Calculated properties

K3YF6 in P21/c by r²SCAN0 (remark: the highest polar mode's) => TO phonon at Γ 423 cm⁻¹